First-principles data

Compound  System  Method  Remark  Shortest distance from the molecule's H to the surface's H [Å]  Net Bader charge of the adsorbed molecule [e]
methylated a-SiO₂ (SiOCH model) with 2.8 Si-CH₃ and 1.4 OH per nm²  trihydrido(trimethylamine)aluminium adsorbed, 1.45 nm² cell  r²SCAN+rVV10  one patch of a glass that a learned potential made; the slab may have a lower form  1.54  0.06